- ruthenium niobium nitride (RuNbN$_{2}$) (P4/mmm, no. 123): DFT (PBE) DOS within ~0.2 eV of E$_{F}$ 0.534 states/eV per atom, average Fermi velocity 3.987 10⁵ m/s
- TiPtAl2 (Fm-3m), +1% uniaxial strain along [110]: AM05 DOS within ~0.2 eV of E$_{F}$ 0.852 states/eV per atom, average Fermi velocity 2.461 10⁵ m/s, spin polarisation of the electronic states near the Fermi level 45.43 %, highest spin magnetic moment among all atomic sites 1.272 μ_B
- RhCuAl$_{2}$ intermetallic (P4/mmm, no. 123), +2% (001) biaxial strain, out-of-plane dimension fixed: WC DOS within ~0.2 eV of E$_{F}$ 0.338 states/eV per atom, average Fermi velocity 6.539 10⁵ m/s
- indium scandium oxide (InScO$_{3}$) (Pm-3m, no. 221): DFT (PBEsol) DOS within ~0.2 eV of E$_{F}$ 0.501 states/eV per atom
- CsCl-type CoFe: DFT (PBE) DOS within ~0.2 eV of E$_{F}$ 0.720 states/eV per atom, average Fermi velocity 3.620 10⁵ m/s, spin polarisation of the electronic states near the Fermi level -58.84 %, highest spin magnetic moment among all atomic sites 2.771 μ_B [experiment: ordered moment = 2.9 μB (for Fe, ordered alloy, neutron diffraction and magnetometer)]
- cobalt lead hydride (CoPbH$_{3}$) (Cmcm, no. 63), under an applied pressure of 4 GPa: r2SCAN+rVV10 DOS within ~0.2 eV of E$_{F}$ 0.386 states/eV per atom
- barium niobium tin oxide (Ba$_{2}$NbSnO$_{6}$) (P4/mmm, no. 123), biaxially strained by +0.8% in the (110) plane: DFT (PBE) (remark: doubtful) DOS within ~0.2 eV of E$_{F}$ 0.120 states/eV per atom
- hexagonal close-packed Ru: DFT-LDA DOS within ~0.2 eV of E$_{F}$ 0.773 states/eV per atom
- Ta$_{2}$CP (P6$_{3}$/mmc, no. 194): DFT (PBEsol) DOS within ~0.2 eV of E$_{F}$ 0.293 states/eV per atom, polycrystalline shear modulus in the Voigt-Reuss-Hill approximation 161.6 GPa, Hill-averaged Young's modulus 400.6 GPa, elastic stiffness c11 416.2 GPa, elastic stiffness c12 129.2 GPa, elastic stiffness c13 194.8 GPa
- AlB2-type TaB2 (P6/mmm): DFT (PBEsol) DOS within ~0.2 eV of E$_{F}$ 0.340 states/eV per atom, average Fermi velocity 8.613 10⁵ m/s
- Ti4CN3 (Pmmm), +4.5% biaxial strain in the (001) plane: DFT (PBE) DOS within ~0.2 eV of E$_{F}$ 0.388 states/eV per atom
- VCuCl2F (P2/m): DFT-LDA (remark: not the ground state) DOS within ~0.2 eV of E$_{F}$ 0.543 states/eV per atom, spin polarisation of the electronic states near the Fermi level 99.36 %, highest spin magnetic moment among all atomic sites 2.542 μ_B
- NaHfAl4 (Pm): DFT (PBE) DOS within ~0.2 eV of E$_{F}$ 0.499 states/eV per atom
- ordered Hf$_{0.5}$Ti$_{0.5}$Si (Pmc2$_{1}$, no. 26): optB88-vdW DOS within ~0.2 eV of E$_{F}$ 0.274 states/eV per atom
- Ga$_{3}$AsSb$_{2}$ (P3m1, no. 156), uniaxially strained by +3.6% along [1-100], zero transverse strain: DFT (PBE) DOS within ~0.2 eV of E$_{F}$ 0.034 states/eV per atom
- LuGa3 (Pm-3m): DFT-LDA DOS within ~0.2 eV of E$_{F}$ 0.377 states/eV per atom
- cobalt selenide (CoSe) (P6$_{3}$/mmc, no. 194): WC DOS within ~0.2 eV of E$_{F}$ 0.916 states/eV per atom, average Fermi velocity 3.233 10⁵ m/s
- Ni$_{2}$NBr (P-4m2, no. 115): revTPSS DOS within ~0.2 eV of E$_{F}$ 0.722 states/eV per atom, average Fermi velocity 2.331 10⁵ m/s
- MoVN2 (P4/mmm), on the lattice of NbVN2: r2SCAN meta-GGA (remark: doubtful) DOS within ~0.2 eV of E$_{F}$ 0.560 states/eV per atom, average Fermi velocity 4.054 10⁵ m/s, spin polarisation of the electronic states near the Fermi level -6.20 %, highest spin magnetic moment among all atomic sites 1.549 μ_B
- indium antimonide (InSb) (Pmmn, no. 59): rSCAN DOS within ~0.2 eV of E$_{F}$ 0.406 states/eV per atom, average Fermi velocity 11.27 10⁵ m/s
- FeCo$_{2}$Ni intermetallic (C2/m, no. 12): SCAN DOS within ~0.2 eV of E$_{F}$ 0.668 states/eV per atom, average Fermi velocity 4.075 10⁵ m/s, spin polarisation of the electronic states near the Fermi level -59.36 %, highest spin magnetic moment among all atomic sites 2.900 μ_B
- tetragonal Bi$_{2}$Pd, +2.4% (001) biaxial strain, out-of-plane dimension fixed: PBE+D3(BJ) DOS within ~0.2 eV of E$_{F}$ 0.407 states/eV per atom, average Fermi velocity 8.536 10⁵ m/s, energy relative to the unstrained structure 13.81 meV per atom, mean in-plane normal stress in the tension-positive convention 3.641 GPa
- ScVAs$_{2}$I$_{2}$ (Cm, no. 8): vdW-DF-cx DOS within ~0.2 eV of E$_{F}$ 0.329 states/eV per atom, spin polarisation of the electronic states near the Fermi level 75.77 %, highest spin magnetic moment among all atomic sites 1.820 μ_B
- Tl$_{4}$AsF (R-3m, no. 166): DFT (PBE) (remark: doubtful) DOS within ~0.2 eV of E$_{F}$ 0.370 states/eV per atom